Computed values

When gaseous ScCl2(OtBu) (name: (tert-butoxo)dichloroscandium) is calculated with ωB97M-V without VV10//ωB97X-D3(BJ) (remark: not checked against measurements), the α_iso (static, electronic) is 17.4 Å3.

We ran ωB97M-V without VV10//ωB97X-D3(BJ) on gaseous TaF4(NiPr2) (name: (diisopropylamido)tetrafluorotantalum) (remark: not checked against measurements) and found that its α_iso (static, electronic) is 17.9 Å3.

When gaseous YCl3(NMe3) (name: trichloro(trimethylamine)yttrium) is calculated with ωB97M-V without VV10//ωB97X-D3(BJ) (remark: not checked against measurements), the α_iso (static, electronic) is 18.5 Å3.

When gaseous ScCp2(SiH3) (name: bis(cyclopentadienyl)(silyl)scandium) is calculated with ωB97M-V without VV10//ωB97X-D3(BJ) (remark: not checked against measurements), the α_iso (static, electronic) is 25.1 Å3.

We ran ωB97M-V without VV10//ωB97X-D3(BJ) on gaseous CoEt(CO)4 (name: tetracarbonyl(ethyl)cobalt) (remark: not checked against measurements) and found that its α_iso (static, electronic) is 17.0 Å3.

We ran ωB97M-V without VV10//ωB97X-D3(BJ) on gaseous Mg(OiPr)2 (name: diisopropoxomagnesium) (remark: not checked against measurements) and found that its α_iso (static, electronic) is 15.8 Å3.

We ran ωB97M-V without VV10//ωB97X-D3(BJ) on gaseous Pt(MeCp)HMe2 (name: hydridodimethyl(methylcyclopentadienyl)platinum) (remark: not checked against measurements) and found that its α_iso (static, electronic) is 19.6 Å3.

When gaseous S(NEt2)2 (name: bis(diethylamido)sulfur) is calculated with ωB97M-V without VV10//ωB97X-D3(BJ) (remark: not checked against measurements), the α_iso (static, electronic) is 20.7 Å3.

We ran ωB97M-V without VV10//ωB97X-D3(BJ) on gaseous Zr(NCO)(NMe2)3 (name: tris(dimethylamido)(isocyanato)zirconium) (remark: not checked against measurements) and found that its α_iso (static, electronic) is 25.7 Å3.

We ran ωB97M-V without VV10//ωB97X-D3(BJ) on gaseous YCp2(SiH3) (name: bis(cyclopentadienyl)(silyl)yttrium) (remark: not checked against measurements) and found that its α_iso (static, electronic) is 26.0 Å3.

When gaseous NbHEt4 (name: tetraethylhydridoniobium) is calculated with ωB97M-V without VV10//ωB97X-D3(BJ) (remark: not checked against measurements), the α_iso (static, electronic) is 22.7 Å3.

When gaseous MoF5(hmds) (name: (bis(trimethylsilyl)amido)pentafluoromolybdenum) is calculated with ωB97M-V without VV10//ωB97X-D3(BJ) (remark: not checked against measurements), the α_iso (static, electronic) is 26.5 Å3.

We ran ωB97M-V without VV10//ωB97X-D3(BJ) on gaseous Ti(NHMe)(NMe2)3 (name: tris(dimethylamido)(methylamido)titanium) (remark: not checked against measurements) and found that its α_iso (static, electronic) is 25.4 Å3.

We ran ωB97M-V without VV10//ωB97X-D3(BJ) on gaseous AlMe2(hmds) (name: (bis(trimethylsilyl)amido)dimethylaluminium) (remark: not checked against measurements) and found that its α_iso (static, electronic) is 26.4 Å3.